| formula | case | functional | remark | lg θ_eq for molecular adsorption at 250 °C, with no reactions considered |
|---|---|---|---|---|
| methyl-terminated amorphous SiO2 with residual OH (2.8 Si-CH3 and 1.4 OH per nm²), a model of SiOCH | H2 adsorbed on a full inhibitor layer of butylphosphonic acid (bound by BuPO3H2 + OH* → PC4H10O3* + H2O; 0.7 per nm²), 1.45 nm² periodic slab, gas held at 10 Pa | transition-state theory on HSE06-D3(BJ)//r2SCAN+rVV10 | r2SCAN+rVV10 missed its lab check on layers' densities and losses; one patch of a glass that a learned potential made; the slab may have a lower form | -7.9 |